ScCoSn4 intermetallic in Fmmm was studied in TPSS, where its density of states within about 0.4 eV of the Fermi level equals 0.540 states/eV per atom.
Within SG4, a (101) slab of vanadium gallium carbide (V6Ga2C) in I4/mmm (4.4 Å thick) (remark: doubtful: it includes the strain energy of another functional's geometry) is found to have a surface energy of 2.46 J/m².
Neutral antisite cadmium on the lead sublattice in Pb2CdSe2Te in P-3m1 (pure-element reservoirs, 24-atom supercell) was studied in LDA (remark: doubtful: it includes the strain energy of another functional's geometry), where its formation energy equals 0.50 eV.
Within r2SCAN, Sb substituting for Ge in W2GeSi3 in P21/m (1 in 4) is found to have a lattice constant a of 4.598 Å, a lattice constant b of 4.612 Å, a lattice constant c of 7.997 Å, a mean distance from the doped site to its 10 nearest neighbours of 2.728 Å and a change in volume per atom of 2.263 %.
The (11-20) surface of SrAu6Ge in R-3m (17.1 Å film) was studied in v2-sregTM, where its density of states within about 0.2 eV of the Fermi level equals 0.296 states/eV per atom.
Experiment gives Bi2Te3 (R-3m) a band gap of 0.13 eV (298 K). rhombohedral Bi2Te3 in R-3m was studied in rev-vdW-DF2, where its calculated widest gap near the Fermi level equals 0.466 eV and its calculated gap between filled and empty levels equals 0.466 eV.
Within HSE12s, tantalum molybdenum silicide (Ta7MoSi4) in Immm (near configuration) is found to have a density of states within about 0.4 eV of the Fermi level of 0.476 states/eV per atom.
BaAu3Tl3 in Pmmn was studied in HISS, where its calculated band gap equals 0.00 eV.
Gold at the silver position (next to 7 Ag and 6 Cu) in Ag5Cu3 intermetallic in Pmm2 (1/20 substitution) was studied in PET-OMat-S (machine-learned potential), where its substitution energy equals -0.35 eV.
Within HISS, beryllium at the tin position in ζ′-Au5Sn (1/4 substitution) is found to have a density of states within about 0.4 eV of the Fermi level of 0.220 states/eV per atom.
Within HSE06, the (010) ordered GaP0.2As0.6Sb0.2 surface in Imm2 (8.1 Å thick) is found to have a calculated smallest direct gap of 1.426 eV.
Within MACE-MPA-0 (machine-learned potential), BaGeAs2 in I-42d is found to have an elastic constant C44 of 8.41 GPa, a highest zone-centre vibration of the computed cell of 239.8 cm⁻¹, a Poisson's ratio (Hill average) of 0.348, a longitudinal speed of sound in a polycrystal of 3.413 km/s, a transverse speed of sound in a polycrystal of 1.649 km/s and an elastic Debye temperature of 179.8 K.